At the r2SCAN + spin-orbit coupling level, C10H7F3N2O2 (P2_1) shows a SOC-induced valence-band spin splitting of 0.00 meV and an energy separation of the spin-split conduction bands of 0.00 meV.
According to r2SCAN + spin-orbit coupling, Sr2CaBiN (P4/mmm) has a SOC-induced valence-band spin splitting of 0.00 meV, a linear-in-k valence-band spin-splitting parameter of 0.00 eV Å, an energy separation of the spin-split conduction bands of 0.00 meV and a spin-splitting coefficient α for conduction electrons of 0.00 eV Å.
At the r2SCAN + spin-orbit coupling level, HgTe (P3_221) shows a SOC-induced valence-band spin splitting of 48 meV, a linear-in-k valence-band spin-splitting parameter of 0.60 eV Å, an energy separation of the spin-split conduction bands of 3 meV and a spin-splitting coefficient α for conduction electrons of 0.24 eV Å.
At the r2SCAN + spin-orbit coupling level, KSbF5 (Cm) shows a SOC-induced valence-band spin splitting of 1 meV and an energy separation of the spin-split conduction bands of 0.00 meV.